Q: What does r2SCAN+rVV10 give for wurtzite-structure AlN containing 16.7 at.% zinc and 16.7 at.% zirconium relative to total cations ((0001) film at +2% biaxial strain, one quasi-random Al32Zn8Zr8N48 cell) (remark: this method missed its lab check)?
A: The squared thickness-mode coupling factor k_t² is 19.1 %.

Task: estimate the r²SCAN result for wz-GaN with a cation-site Y concentration of 8.33% ((0001) film at -2% biaxial strain, one quasi-random Ga44Y4N48 cell) (remark: not checked against measurements).
Answer: squared thickness-mode coupling factor k_t² 1.4 %

Q: What does DFT-LDA give for w-AlN:(Ti,C) with Ti substituting 2.08% of cations and C substituting 2.08% of anions (stress-free, one quasi-random Al47TiCN47 cell) (remark: the same calculation in r2SCAN+rVV10 missed its lab check)?
A: The squared thickness-mode coupling factor k_t² is 8.1 %.

Task: estimate the r²SCAN result for wz-AlN with a cation-site Sc concentration of 16.7% ((0001) film at 0% biaxial strain, one quasi-random Al40Sc8N48 cell) (remark: the same calculation in r2SCAN+rVV10 missed its lab check).
Answer: squared thickness-mode coupling factor k_t² 11.8 %

Q: What does r²SCAN give for wz-ZnO with a cation-site Sr concentration of 25% (stress-free, one quasi-random Zn36Sr12O48 cell) (remark: not checked against measurements)?
A: The squared thickness-mode coupling factor k_t² is 11.5 %.

Q: What does GGA-PBEsol give for wz-Al0.75Sc0.25N with a cation-site Y concentration of 8.33% ((0001) film at -2% biaxial strain, one quasi-random Al32Sc12Y4N48 cell) (remark: the same calculation in r2SCAN+rVV10 missed its lab check)?
A: The squared thickness-mode coupling factor k_t² is 12.3 %.

Q: What does HSE give for wurtzite Ga0.75Sc0.25N with Al on 8.33% of the cation sites (stress-free, one quasi-random Ga32Sc12Al4N48 cell) (remark: not checked against measurements)?
A: The squared thickness-mode coupling factor k_t² is 7.6 %.

Task: estimate the r²SCAN result for w-Al0.75Sc0.25N:(Mg,O) with Mg substituting 2.08% of cations and O substituting 2.08% of anions (stress-free, one quasi-random Al35Sc12MgN47O cell) (remark: the same calculation in r2SCAN+rVV10 missed its lab check).
Answer: squared thickness-mode coupling factor k_t² 16.0 %

Q: What does r2SCAN+rVV10 give for wurtzite GaN with In on 41.7% of the cation sites (stress-free, one quasi-random Ga28In20N48 cell) (remark: not checked against measurements)?
A: The squared thickness-mode coupling factor k_t² is 3.0 %.

Q: What does r²SCAN give for wz-GaN with a cation-site Gd concentration of 8.33% ((0001) film at 0% biaxial strain, one quasi-random Ga44Gd4N48 cell) (remark: not checked against measurements)?
A: The squared thickness-mode coupling factor k_t² is 2.7 %.

Q: What does r2SCAN+rVV10 give for wz-ZnO with a cation-site Mg concentration of 4.17% (stress-free, one quasi-random Zn46Mg2O48 cell) (remark: not checked against measurements)?
A: The squared thickness-mode coupling factor k_t² is 9.0 %.

Q: What does DFT-LDA give for wurtzite-structure AlN containing 25 at.% calcium and 12.5 at.% tantalum relative to total cations (stress-free, one quasi-random Al30Ca12Ta6N48 cell) (remark: the same calculation in r2SCAN+rVV10 missed its lab check)?
A: The squared thickness-mode coupling factor k_t² is 22.4 %.